Simulation summary

Calculations on As₂Bi₄S₃Se (Cm, no. 8) with PBEsol+SOC (remark: doubtful: it includes the strain energy of another functional's geometry) yield an energy of mixing ΔE_mix (reference states: Bi₂AsS₂ and Bi₂AsSe₂, both in space group C2/m) of 3.553 meV atom⁻¹.